PBEsol predicts that the band of the Si-H stretch of SiH bonded to three Si (2 modes per cell) at the reacting site before the step SiH3* → SiH* + H2(g) (at two bonded surface atoms (Si-SiH3 and Si-H)) on Si(110) covered with hydrogen except at the reacting site (slab model with a cell area of 1.3 nm²) has an ω_harm (intensity-weighted mean) of 2085 1/cm.
HSE06-D3(BJ)//r2SCAN+rVV10 with a ωB97M-V cluster correction gives the etch step (*O)2SiF2 + COF2(g) → (*O)SiF3 + *OCOF (COF2 breaking the Si-O back bond; once the site has reacted with 1 HF) on α-cristobalite SiO2(101) with 4.9 F per nm² (1.63 nm² cell) (remark: r2SCAN+rVV10 missed its lab check on barriers) an E_act (adsorbed reactants → TS) of 2.05 eV, a relative TS energy (separated reactants = 0) of 1.83 eV, a reverse barrier of 1.90 eV and a ΔE‡_overall (maximum of Ej − Ei with state j after state i) of 2.05 eV.
r2SCAN + Boltzmann transport gives A15 GeMo3 (space group Pm-3n) (remark: this method missed its lab check) a carrier mean free path of the electrons at 295 K, as the ρλ product over the electron-phonon resistivity of 6.21 nm and a current-weighted electron mean free path at 295 K of 6.42 nm.
CCSD(T)//ωB97X-D3(BJ) predicts that gas-phase MoOF4 fragmenting into MoF4 and atomic oxygen (remark: not checked against measurements; some of this molecule's thresholds have a large triples correction) has a bond dissociation energy at 0 K of 6.01 eV.
ωB97M-V/C-PCM//B3LYP-D4 gives aqueous Si-Si hydrolysis in SiGe modeled as the Si(GeH3)2(OH)-SiH3 cluster (adduct-free direct route in pure H₂O, 3 explicit waters in addition to the reactants) (remark: this method missed its lab check) a ΔG(separated reactants → reactant complex) at 25 °C of 18.2 kJ mol⁻¹, a G_rel of TS1 (Si-O formation, Si-Si scission, H transfer, T = 25 °C, isolated reactants as zero) of 116.2 kJ mol⁻¹, a Gibbs free energy of the intermediate (bond cleaved, new group on the central atom) relative to the separated reactants at 25 °C of 102.2 kJ mol⁻¹, a ΔG of TS2 vs. separated reactants (H transfer, 25 °C) of 105.6 kJ mol⁻¹ and a ΔGPC relative to isolated reactants (T = 25 °C) of -72.9 kJ mol⁻¹.
rev-vdW-DF2 on r2SCAN+rVV10 geometries gives the reaction Si-O + H2O → Si-OH + H-O of one molecule with one Si-O bond in a-SiOCN (11 at.% H, Si40O40N18C10H14 supercell) (at a single typical bond 1.63 Å long, where the attacked Si has 2 Si–O, 1 Si–N and 1 Si–C bonds and the leaving O has 2 O–Si bonds 126° apart) (remark: the same calculation in r2SCAN+rVV10 missed its lab check on reaction energies; the glass is a bond-switching model; the attacked bond doesn't fully break) a ΔEr with respect to the isolated gas molecule and the empty glass host (exothermic if < 0) of 0.94 eV.
r2SCAN+rVV10 gives a free-standing (111) slab of nonpolar orthorhombic (Pbcn) ZrO2 with 4 cation layers (orientation given in the axes of a 5.0 × 5.6 × 5.2 Å cell, both faces clean) (remark: not checked against measurements; the Pbcn crystal isn't quite a minimum; it may have no barrier to the lower form; only metastable) a ⟨dM–O⟩ for surface μ_2-O of 2.00 angstrom, a mean QTAIM charge of surface O with 2 nearest-neighbour cations of -1.27 e, a ⟨dM–O⟩ for surface μ_3-O of 2.14 angstrom and a mean QTAIM charge of surface O with 3 nearest-neighbour cations of -1.36 e.
optB88-vdW//rev-vdW-DF2 predicts that CCCC on the (110) surface of molybdenum (remark: the same calculation in rev-vdW-DF2 missed its lab check) has a formation energy relative to CH4(g) and H2(g) of 4.28 eV.
rev-vdW-DF2 gives CH2 adsorbed on bare W(110) (coverage 0.88 per nm², intact) a length of the shortest adsorbate-to-surface C-W bond of 2.21 angstrom.
scalar-relativistic PBE0 gives a single gas-phase pair of neutral Mg and Ge atoms (lowest-energy state found, zero impact parameter, as a function of c.m. collision energy) (remark: not checked against measurements) a minimum interatomic separation R_min in a collision at 1 eV of 1.944 angstrom, a minimum interatomic separation R_min in a collision at 3 eV of 1.786 angstrom, a minimum interatomic separation R_min in a collision at 10 eV of 1.509 angstrom, a minimum interatomic separation R_min in a collision at 30 eV of 1.192 angstrom, a minimum interatomic separation R_min in a collision at 100 eV of 0.897 angstrom and a minimum interatomic separation R_min in a collision at 300 eV of 0.680 angstrom.
r2SCAN gives the F-43m phase of SiGe with B-for-Ge substitution at 6.25% of the Ge positions (doping level 1.5×10²¹ cm⁻³) (atomically ordered alloy, regular array of charge-neutral dopants, local symmetry -43m, undoped lattice constants from r2SCAN) (remark: not checked against measurements) a mean radius R1 of the first coordination shell of B of 2.099 angstrom, a displacement of the B atom from its ideal lattice site of 0.00 angstrom and a mean bond distance between the atom to be replaced and its first neighbours in the perfect host crystal of 2.402 angstrom.
transition-state theory with Eckart tunneling on ωB97M-V//ωB97X-D3(BJ) predicts that the gas-phase reaction of Rh(CH2CHCH2)(CO)2 with CH3CH2I giving the oxidative-addition product Rh(CH2CHCH2)(C2H5)I(CO)2 (remark: this method missed its lab check on rates; may be far slower at low pressure; backside and radical paths weren't searched) has a log10 of the ratio of reaction rate to collision rate at 100 °C in the high-pressure limit of -26.4, a log10 of the ratio of reaction rate to collision rate at 200 °C in the high-pressure limit of -22.1, a log10 of the ratio of reaction rate to collision rate at 300 °C in the high-pressure limit of -19.2 and a log10 of the ratio of reaction rate to collision rate at 400 °C in the high-pressure limit of -17.2.
rev-vdW-DF2//r2SCAN+rVV10 predicts that the etch step NF3(g) → F (on 1 Hf) + NF2 (on 1 Hf) (NF3 breaking its N-F bond) on clean m-HfO2(-111) (in-plane supercell area: 1.31 nm2) (remark: not checked against measurements) has an E(TS) − E(adsorbed state) of 0.20 eV, a transition-state energy vs. reactants at infinite separation of -0.13 eV, a reverse barrier of 0.45 eV and a maximum energy climb along the reaction path, from any state to a later one of 0.20 eV.
HSE06 ΔSCF on r2SCAN geometries predicts that an In atom (neighbours O at 2.13, 2.19, 2.20, 2.23 and 2.26 Å; H at 1.92 Å; nearest metal In at 3.22 Å; 1.92 Å from the defect) at an O vacancy holding one H (charge +1; as H on metal; the missing O was bonded to 2 In, 1 Ga and 1 Zn; nearest metals In at 2.1 Å, Zn at 2.2 Å, In at 2.2 Å, Ga at 2.4 Å and In at 3.6 Å) in amorphous phase of In-Ga-Zn-O with 10:1:1 cation stoichiometry (remark: not checked against measurements; a learned potential made the glass; without the cell's charged background, about 0.2 eV higher per unit of positive charge) has an In 3d binding energy relative to the average for indium in the defect-free film of 0.28 eV.
rev-vdW-DF2//r2SCAN+rVV10 gives HfCp2Me2 adsorbed on bare monoclinic WO3(001) (coverage 0.92 per nm², reacted: split into HfC11H13 (on O) and CH3 (on O), 1 Hf-C bond opened) (remark: not checked against measurements; electrons probably enter the slab's conduction band, so it's sensitive to the cell and method; other products may be lower) a reactive chemisorption energy, gas-phase reference (negative = exothermic) of -2.66 eV.
ωB97M-V//ωB97X-D3(BJ) gives gaseous TiCl(OEt) (name: chloro(ethoxo)titanium) a contribution of titanium 3d atomic orbitals to the molecular orbital that loses an electron on vertical ionization of 52 %, a contribution of titanium 4s atomic orbitals to the molecular orbital that loses an electron on vertical ionization of 43 % and a root-mean-square radius of the orbital emptied on vertical ionisation of 1.5 angstrom.
PBE0-D3(BJ) on r2SCAN+rVV10 geometries gives one Ar atom in Si2N2O in the amorphous state (remark: not checked against measurements; a learned potential made the glass; in some cells counted from a lower form of the glass) a diffusion energy barrier ΔE_diff (top of the easiest pathway through the glass, with the lowest-energy site as zero), median value for 5 cells of 4.22 eV.
HSE06 on r2SCAN+rVV10 geometries gives cation-deficient rocksalt Al0.67Sc0.33N with 6.25% Ti and 2.08% compensating vacancies on the cation sublattice (fully relaxed, single Al28Sc16Ti3N48 SQS) (remark: not checked against measurements) a valence band edge relative to the wurtzite VBM, with levels aligned at the anions of 0.47 eV and a lowest unoccupied level relative to that of the wurtzite phase, aligned at the anions of -1.31 eV.
harmonic transition-state theory on rev-vdW-DF2 predicts that the elementary step Ru(OH)* + H* → Ru* + H2O* on RuAl(100) with Al termination (remark: this method missed its lab check on barriers; a lower path, on which other bonds change too, may exist) has a log10 of the forward rate constant in s⁻¹ at 200 °C, per site at unit coverages of -0.7, a log10 of the forward rate constant in s⁻¹ at 300 °C, per site at unit coverages of 1.5, a log10 of the forward rate constant in s⁻¹ at 400 °C, per site at unit coverages of 3.1 and a base-10 logarithm of the per-site reverse rate constant in s⁻¹ at 300 °C and unit coverages of 7.5.
HISS + transition-state theory with a kT/h prefactor gives oxygen vacancy near the a-HfO2/a-Al2O3 interface (1.9 Å into the amorphous HfO2 from interface 1, total charge +1, reaction: H in the O vacancy → the vacancy + H on a nearby anion) (remark: one path at one site in one model; not checked against measurements) a log10 of the forward rate constant (s⁻¹) from the ZPE-corrected barrier at 125 °C of -30.1, a log10 of the forward rate constant (s⁻¹) from the ZPE-corrected barrier at 400 °C of -12.3, a log10 of the ZPE-corrected reverse rate constant in s⁻¹ at 125 °C of 7.4 and a log10 of the ZPE-corrected reverse rate constant in s⁻¹ at 400 °C of 9.9.
ωB97M-V/SMD//B3LYP-D4 predicts that the oxidation by aqueous Cl2 of the Si–Si bond in silicon modeled as a Si(SiH3)2(OH)–SiH3 cluster (concerted oxidation with 3 additional explicit waters, etchant concentration 1 mol L⁻¹) (remark: this method missed its lab check) has a ΔG(separated reactants → reactant complex) at 25 °C of 17.9 kJ mol⁻¹, a Gibbs energy of the transition state relative to the separated reactants (2 Si-Cl bonds form, Si-Si breaks and Cl-Cl breaks, 25 °C) of 73.1 kJ/mol and a ΔGPC relative to isolated reactants (T = 25 °C) of -390.6 kJ mol⁻¹.
rev-vdW-DF2 predicts that the reaction Mo((CH3)3CN)2(N(CH3)2)* → Mo((CH3)3CN)(N(CH3)2)* + (CH3)3CN* on Si-terminated hexagonal MoSi2(10-11) has a transition-state Mo–N bond length for the bond being broken of 2.67 angstrom, a modulus of the imaginary harmonic frequency of the transition structure on a rigid slab of 116 1/cm, a Bader charge on the adsorbate in the transition state (net) of -2.32 e and a zero-point vibrational energy correction to the forward reaction barrier of -0.06 eV.
LDA predicts that SrZrO3 perovskite (0% biaxial strain in the (001) film plane, Pnma symmetry) (remark: not checked against measurements) has a strain-induced energy change ΔE from the zero-stress state of 0.2 meV per formula unit and a mean of the two in-plane principal stresses (tension taken as positive) of 0.2 GPa.
RPBE gives the coincidence interface of W(110) with Al-terminated α-Al2O3(0001) (matched at 11:4 surface cells, rotated by 7.1°, Al2O3 strained by 3% and -3.4%) (remark: the same calculation in r2SCAN missed its lab check; an idealized interface; the partner is strained, as a thick film wouldn't be) an adhesion energy of 0.99 J/m2 and a separation energy of the interface, with interfacial atoms staying on their original sides of 1.72 J/m2.